DFT results

Calculations on platinum on the aluminum site in Ga3AlP4 (P-43m) (ordered phase of the alloy) with r²SCAN yield a nearest-neighbour Pt–P distance, charge state +2 of 2.32 Å, a distance of the Pt atom from the lattice site, charge +2 of 0.06 Å, a nearest-neighbour Pt–P distance, charge state -2 of 2.32 Å, a distance of the Pt atom from the lattice site, charge -2 of 0.02 Å, a nearest-neighbour Pt–P distance, charge state -3 of 2.31 Å and a distance of the Pt atom from the lattice site, charge -3 of 0.02 Å.